Within r²SCAN, Sc5ZrSn3 (space group P63/mcm, No. 193) is found to have a magnetisation of 0.23 T and a spin polarisation at Fermi level of 15 %.
BaMg2NiZn (space group P4/mmm, No. 123) was studied in r²SCAN, where its magnetisation equals 0.032 T and its spin polarisation at Fermi level equals 36 %.
Within r2SCAN+U, CrTiO4 (space group P21/c) is found to have a magnetisation of 0.39 T and a spin polarisation at Fermi level of 100 %.
LiCaCrF6 (space group P312, No. 149) was studied in r2SCAN+U, where its magnetisation equals 0.32 T.